[HSE06] tetrapalladium sulfide (space group P-42₁c, No. 114) (remark: without LO-TO splitting): ω_max(Γ) = 344 cm^-1
[HSE06] LaRhGa₅ (space group P4/mmm, No. 123): theoretical energy band gap = 0.00 eV
[r2SCAN] CuSiSO₂ (space group Pmc2₁, No. 26), under an applied pressure of 4 GPa: electronic DOS in a window of about ±0.2 eV centered on the Fermi energy = 0.292 states/eV per atom, spin polarisation near the Fermi level = -71.05 %, largest local magnetic moment (spin contribution) = 0.252 μB
[HLE16] In3GaSe2S2 (space group Cm), at 6 GPa: theoretical energy band gap = 0.83 eV
[PBEsol] lithium potassium sulfate (space group F-43m, No. 216): polycrystalline Poisson's ratio ν (Hill average) = 0.424
[PBEsol] AgInC₄N₄ (space group P-43m, No. 215), under an applied pressure of 3 GPa (remark: without LO-TO splitting): ω_max(Γ) = 2299 cm^-1
[HSE06] Mg4ZnO5 (space group Immm), at 2 GPa: theoretical minimum vertical band gap = 5.563 eV
[r2SCAN] ZrNb2Mo3 (space group P4/mmm), on the lattice of TiNb2Mo3: electronic DOS in a window of about ±0.2 eV centered on the Fermi energy = 0.903 states/eV per atom, direction-averaged Drude plasma frequency = 7.864 eV, unscreened plasma energy in the basal plane = 8.147 eV, Drude plasma frequency for light polarized along c = 7.264 eV, direction-averaged ρλ = 6.103 10⁻¹⁶ Ω m², basal-plane resistivity scaling figure of merit (ρ_0λ) = 5.732 10⁻¹⁶ Ω m²
[PET-OMAD-S+D3(BJ) (machine-learned potential)] InGaAlAs₃ (space group Imm2, No. 44): heat of formation = -0.24 eV atom⁻¹
[PET-MAD-S 1.6 (machine-learned potential)] wurtzite AlAs (space group P63mc), -2.4% uniaxial strain along [0001]: lattice thermal conductivity (κ_xx + κ_yy + κ_zz)/3 at 300 K = 88.73 W/m-K, phonon thermal conductivity κ_ph in the plane normal to c at 300 K = 88.49 W/m-K, lattice thermal conductivity parallel to c (300 K) = 89.21 W/m-K, directionally averaged lattice thermal conductivity at 300 K without isotope scattering = 88.73 W/m-K [observed: unstrained AlAs (F-43m): thermal conductivity 84 W/(m K) (bulk, approximate value), thermal conductivity 0.8 W/(cm K), or 80 W/(m K) (300 K)]
[LDA] lanthanum sulfide (space group C2/m, No. 12) (remark: doubtful: it includes the strain energy of another functional's geometry): heat of formation = -2.14 eV atom⁻¹ [observed: La2S3 (phase not stated): formation enthalpy -1180 kJ/mol (298 K, solution calorimetry)]
[r2SCAN] Nb₄RuAlC₂ (space group P-6m2, No. 187): mass per unit volume = 7.660 g/cm³, average distance from each atom to its closest neighbor = 2.340 Å, lattice parameter a = 3.091 Å, c-axis lattice parameter = 13.72 Å, mean bond length between the Nb site and its 3 nearest neighbours = 2.182 Å
[PBEsol] Ag₂PdSn (space group Amm2, No. 38), same cell size and shape as Ag₂InSn: electronic DOS in a window of about ±0.2 eV centered on the Fermi energy = 0.338 states/eV per atom, ⟨v_F⟩ = 6.184 10⁵ m/s, direction-averaged Drude plasma frequency = 4.639 eV, direction-averaged ρλ = 17.11 10⁻¹⁶ Ω m²
[HSE06] Na2PH (space group I4mm): theoretical energy band gap = 2.23 eV
[HSE06] tin disulfide (space group I4/mcm, No. 140): mean atomic volume = 22.5 Å^3/atom
[r²SCAN+SOC] MoVB₄ (space group Immm, No. 71): heat of formation = -0.52 eV atom⁻¹
[HSE06] Au₂AgZn (space group P4/mmm, No. 123), under an applied pressure of 8 GPa (remark: without LO-TO splitting): ω_max(Γ) = 191 cm^-1
[LDA] La₂CN₂O₂ (space group P-3m1, No. 164), same cell size and shape as Y₂CN₂O₂: theoretical minimum vertical band gap = 4.019 eV
[LDA] B2 CoGa (space group Pm-3m): electronic DOS in a window of about ±0.4 eV centered on the Fermi energy = 0.617 states/eV per atom
[MACE-MPA-0 (machine-learned potential)] BaSr₅Zr₆O₁₈ (space group P-6m2, No. 187) (remark: doubtful: the cell and its end members may not have kept one structure): enthalpy of mixing ΔH_mix from the P63/mmc end members BaZrO₃ and SrZrO₃ = -0.497 meV atom⁻¹
[HSE06] NiSi2 (space group Fm-3m), +2.25% biaxial strain in the (110) plane: minimum optical phonon frequency ω_min at the Γ point (imaginary modes negative) = 275.9 cm^-1
[PET-OMat-S (machine-learned potential)] MgHfZn (space group I4mm, No. 107): mean atomic volume = 19.3 Å^3/atom
[SevenNet-l3i5 (machine-learned potential)] Y₁₀BC (space group C2/m, No. 12): Debye temperature from elastic wave velocities = 207.7 K
[r²SCAN+rVV10] BaFeSeO6 (space group P312): largest local magnetic moment (spin contribution) = 1.703 μB